- Na5LiSe6 (space group P-62m), uniaxial strain ε = +0.8% along [001]: DFT-PBEsol V/N 25 Å³ per atom
- PtCo4Al7 (space group Pmmm): SevenNet-l3i5 (machine-learned potential) enthalpy of formation -0.5 eV per atom